N12 gives a two-dimensional (2D) nanosheet of TeSe₂ a VBM depth below vacuum of 5.0 eV.
PBEsol+DMFT predicts that HfFeGe (P4/nmm) has a largest paramagnetic-state d-shell local moment at long times of 0.204 Bohr magnetons and a largest instantaneous d-electron local moment of 1.715 Bohr magnetons.
MACE-MPA-0 (machine-learned potential) gives ordered Ba₀.₅Ca₀.₅PtGa (C2/m) a volume of 24 A^3/atom.
r²SCAN gives a neutral B interstitial in α-CTa2 (P-3m1) (27-atom cell, Ta-rich) a defect formation enthalpy ΔHf of 0.1 eV.